Simulation summary

| Crystal | Space group | Theory | N(E_F) [per eV per atom] |
|---|---|---|---|
| rhombohedral PaOBrCl | R3m | r2SCAN+rVV10 | 0.065 |
| Cu2FeSn3S8 | R-3m | DFT (r2SCAN) | 0.039 |
| monoclinic Ca8Pt2Si | Cm | DFT (r2SCAN) | 0.47 |
| rhombohedral MgTi6Pd12 | R-3 | DFT (r2SCAN) | 0.71 |
| tetragonal La2NiCu3Ga4 | P-4m2 | DFT (r2SCAN) | 0.72 |
| Rh2CuB | Cmcm | DFT (r2SCAN) | 0.67 |
| Ho2MgGe2 | P4/mbm | DFT (r2SCAN) | 0.25 |
| Cu2AgZn2Ga2 | C2/m | DFT (r2SCAN) | 0.25 |
| monoclinic La2Mo2C3 | P21/c | DFT (r2SCAN) | 0.41 |
| orthorhombic Cr2Rh3Ir3 | Pmmm | DFT (r2SCAN) | 0.86 |
| rutile tantalum dioxide | - | DFT (r2SCAN) | 0.37 |
| Lu2Ir3Si5 | Ibam | DFT (r2SCAN) | 0.31 |
| Mo5NiIr4 | P4/mmm | DFT (r2SCAN) | 0.62 |
| La2IrGa3 | Cm | DFT (r2SCAN) | 0.59 |
| orthorhombic LaTi2Sn | Cmcm | DFT (r2SCAN) | 0.50 |
| rhombohedral Y3Cu8Zn | R3m | DFT (r2SCAN) | 0.62 |
| tetragonal LaInGe2 | P4/mmm | DFT (r2SCAN) | 0.44 |
| tetragonal AgCuAsS4 | I-4 | DFT (r2SCAN) | 0.61 |
| monoclinic Mg2VAu8 | C2/m | DFT (r2SCAN) | 0.35 |
| monoclinic AgNiTiS3 | P21/m | DFT (r2SCAN) | 0.45 |
| hexagonal Hf4ZnPN2 | P-6m2 | DFT (r2SCAN) | 0.22 |
| tetragonal Sc3Ag2Ga | P4/mmm | DFT (r2SCAN) | 0.61 |
| orthorhombic CaLaNi10 | Pmmm | DFT (r2SCAN) | 0.73 |
| hexagonal ErFe6Ge6 | P6/mmm | DFT (r2SCAN) | 0.40 |